Simulation summary

tetragonal Hf4SnPbAs6 (space group I-42m, No. 121) ((100) biaxial strain, ε = +0.8%) was studied in HSE06, where its calculated band gap equals 0.00 eV.
Within HSE06, tetragonal Ti8NbVCo2 (space group I4/mmm, No. 139) ((001) biaxial strain, ε = +3%) is found to have a calculated band gap of 0.00 eV.
Within HSE06, LaPt4Ag (space group P-6m2) is found to have a calculated band gap of 0.00 eV.
Within DD-RSH-CAM, monoclinic K4H2ClBr (space group P2/m, No. 10) ((001)-plane biaxial strain: +3%, cell clamped out of plane) is found to have a calculated band gap of 6.47 eV.
Within PBEsol, Zr4C5 (space group I4/m) (on the lattice of Ti4C5) is found to have a calculated band gap of 0.00 eV.
V2CuS4 (space group Imm2) (at 20 GPa) was studied in HSEsol, where its calculated band gap equals 0.00 eV. In the lab, V2CuS4 (spinel, Fd-3m) at ambient pressure shows a band gap of 0 eV (a metal, no gap).
Mg3Cu2ZnSi2 (space group P3m1) was studied in HSE06, where its calculated band gap equals 0.00 eV.
tetragonal CsLiZnS2 (space group I-4m2, No. 119) was studied in ωB97X, where its calculated band gap equals 8.42 eV.
LaPtP (space group P-6m2) was studied in HSE03+SOC, where its calculated band gap equals 0.00 eV.
Within HSE06, Fe6Ir2RhAu3 (space group C2/m) is found to have a calculated band gap of 0.00 eV.
Ag4RhNi (space group I422) was studied in HSE12s, where its calculated band gap equals 0.00 eV.
Within HSE06, InAl3AsSb3 (space group Cm) (at 1 GPa) is found to have a calculated band gap of 1.04 eV.
monoclinic LiCdInSe3 (space group Cm, No. 8) ((001) biaxial strain, ε = +1.2%) was studied in M05-2X, where its calculated band gap equals 4.29 eV.
monoclinic Rb2BaThS4 (space group P2/m, No. 10) (at the lattice parameters of Rb2BaThSe4) was studied in r2SCAN, where its calculated band gap equals 2.81 eV.
Within WC, orthorhombic BaCaSn (space group Pnma, No. 62) is found to have a calculated band gap of 0.24 eV.
CaYAgSe3 (space group Cmcm) was studied in PBEsol, where its calculated band gap equals 1.22 eV.